| Crystal | Symmetry | Case | Method | Calculated E_gap (HOMO-LUMO) [eV] | Largest atomic spin magnetic moment [Bohr magnetons] |
|---|---|---|---|---|---|
| Ga3Al2As3Sb2 | Imm2 | neutral As self-interstitial, periodic cell with 30 atoms | HSE06 | 0.031 | 0.187 |